{"compound": "Al3ErN4O3SiSr", "space_group": "P63mc", "method": "HSE", "remark": "4f levels left out", "calculated E_g [eV]": 3.56}